Computed values

Compound  Space group  Case  Method  Remark  Calculated band gap [eV]
LiCaGaAs$_2$  P3m1  (0001) plane strained biaxially by -1.2%  DFT (PBEsol)  -  0.00
YLuSi2O7  C2  -1.6% biaxial strain in the (001) plane  vdW-DF2  -  4.86
BaSrZr$_2$O$_6$  Pmm2  -  HSE06@PBE  -  5.21
Ba4Zr2SnPbO12  I4/mmm  +2.25% shear strain between [110] and [001]  DFT (r2SCAN)  -  1.82
ZnSnO2  Pm  on the lattice of CdSnO2  HSE06@PBE  -  1.44
Mo3ReS5Se3  P3m1  +2.4% uniaxial strain along [11-20], other dimensions held  GFN1-xTB (tight binding)  doubtful: it relaxed to a cell whose proportions differ from the given one's by over 8%  0.00
GeSi3O8  Cmmm  -1.6% biaxial strain in the (001) plane  DFT (LDA)  -  4.00
Sr$_2$SbVO$_6$  Pm  +2% axial strain in the [100] direction  DFT (PBE)  -  0.00